DFT results

C15 Ni$_{2}$Hf (Fd-3m, #227)
functional: RPBE
density of states within about 0.4 eV of the Fermi level: 0.766 states/eV per atom

NbZrCN (P4/mmm, #123), neutral N antisite on the C site, periodic cell with 32 atoms
functional: r²SCAN+rVV10
density of states within about 0.4 eV of the Fermi level: 0.365 states/eV per atom

NbTaTiC$_{3}$ (P3m1, #156), P on the C site (next to 3 Ta and 3 Ti), 16.7% P substitution
functional: WC
density of states within about 0.4 eV of the Fermi level: 0.375 states/eV per atom

Fe4MnCo2Pt (P4/mmm)
functional: DFT (PBE)
density of states within about 0.4 eV of the Fermi level: 0.955 states/eV per atom
spin polarisation near the Fermi level: -24.36 %
largest spin moment on one atom: 2.763 μB
energy of mixing from Fe4Co3Pt and Fe4Mn3Pt in the P4/mmm structure: 4.098 meV/atom

MoB$_{4}$ (Immm, #71)
functional: rSCAN
density of states within about 0.4 eV of the Fermi level: 0.095 states/eV per atom

VNb$_{2}$HfC$_{4}$ (R3m, #160), neutral vacancy on the Nb sublattice (site 1 of 2), periodic cell with 32 atoms
functional: DFT (PBE)
density of states within about 0.4 eV of the Fermi level: 0.343 states/eV per atom

NaCl-type ScP, Zr on the Sc site, 25% Zr substitution
functional: PBE+SOC
density of states within about 0.4 eV of the Fermi level: 0.218 states/eV per atom

ordered Si$_{2.5}$Ge$_{0.5}$C$_{2}$ (Cm, #8), neutral vacancy on the Si sublattice (next to 2 C), periodic cell with 30 atoms
functional: DFT (PBEsol)
density of states within about 0.4 eV of the Fermi level: 0.138 states/eV per atom